Compound; Symmetry; System; Functional; Remark; Result
PtCo3Fe; P21/m; (001) biaxial strain, ε = +0.75%; PBEsol; -; "mean density of states in a window of roughly ±0.2 eV centred on EF 0.944 states/eV per atom; DOS spin polarization near EF -57.68 %; largest single-site spin moment (m_max) 2.690 μB; energy difference ΔE with respect to the unstrained lattice 1.255 meV atom⁻¹; direction-averaged in-plane stress σip (positive for tension) 2.296 GPa"
L12 Co3Pt; -; -; r2SCAN+SOC; -; magnetic moment 1.56 μ_B/atom
C16H8Br2N2O2; P21/c; -; LDA; doubtful: it includes the strain energy of another functional's geometry; formation energy from the elements -0.16 eV/atom
Mn3BaO4; Cmmm; keeping the BaCu3O4 lattice; r2SCAN; -; calculated Eg 0.00 eV
SiH8; I-4m2; -; G0W0+BSE; -; "ground-state direct-exciton binding energy 2.791 eV; photon energy of the first optically allowed exciton resonance 8.798 eV; n_BSE(589 nm) 1.465"
CrWSi4C6; P3m1; (0001) biaxial strain, ε = +0.8%; r2SCAN; -; magnetic moment 0.17 μ_B/atom
Al2CoIr2MoTi2; P-4m2; -; MACE-MPA-0 (machine-learned potential); -; V/N 14.2 A^3/atom
ZrSiC2; P3m1; (0001) biaxial strain, ε = -0.75%; HSE06@PBE; -; calculated Eg 0.82 eV